Crystal	Space group	System	Method	Remark	Surface energy γ [J/m^2]	observed
(0001)-oriented Ca2CuZn2P3 surface	P63/mmc, No. 194	-	r2SCAN+rVV10	-	0.7	-
(102)-oriented ordered GaSb0.5P0.5 surface	I-42d, No. 122	-	r2SCAN+rVV10	-	0.8	-
(12-31)-oriented Nb3AsTe3 surface	P63/m, No. 176	-	PBEsol	-	0.9	-
(111)-oriented Sc3ZrO surface	P4/mmm, No. 123	-	r2SCAN	-	1.3	-
MgAuIn	P-62m	(0001) surface	r2SCAN+rVV10	-	0.9	-
(331)-oriented Hf2Ir surface	Fd-3m, No. 227	-	r2SCAN	-	2.1	-
(21-30)-oriented HoMgNi surface	P-62m, No. 189	NSP calculation	r2SCAN	-	1.2	-
(101)-oriented GdRu4Sn4Sb2 surface	I-42m, No. 121	-	r2SCAN	-	1.4	-
(11-1)-oriented Al2Sn2O7 surface	C2/c, No. 15	-	r2SCAN	-	1.2	-
ThIr2Si2	P4/nmm	(103) surface	r2SCAN	-	1.8	-
(001)-oriented TiRh3Zn2 surface	Cmmm, No. 65	-	r2SCAN+rVV10	-	2.4	-
Ti4GaSi7	I-4m2	(118) surface	r2SCAN	-	1.7	-
(001)-oriented ZnMoTeO6 surface	P21212, No. 18	-	r2SCAN+rVV10	-	0.3	-
(100)-oriented Ba4CaSn11O16 surface	Pm, No. 6	-	r2SCAN	-	0.4	-
(310)-oriented W surface	Im-3m, No. 229	-	r2SCAN	-	4.1	W (Im-3m): mean surface energy = 2.9 J/m² (crystal-vapor)
(210)-oriented CuAl5Se8 surface	F-43m, No. 216	-	r2SCAN	-	0.5	-
RuGa3	P42/mnm	(212) surface	r2SCAN+rVV10	may be polar	1.7	-
(001)-oriented NaBi3O4I2 surface	Amm2, No. 38	-	r2SCAN	may be polar	0.3	-
(011)-oriented PbTi3O7 surface	P21/m, No. 11	-	r2SCAN	-	0.7	-
(111)-oriented OsAl31 surface	Pm-3m, No. 221	-	r2SCAN	-	1.0	-
(10-11)-oriented Rb8Ta6O19 surface	R-3, No. 148	-	r2SCAN	-	0.2	-
(11-22)-oriented BiTiRuO6 surface	P312, No. 149	-	r2SCAN	-	0.7	-
Y4ZnSi3	Pmm2	(001) surface	r2SCAN	-	1.0	-
(21-1)-oriented Zr5N2 surface	C2/c, No. 15	-	PBEsol	-	2.1	-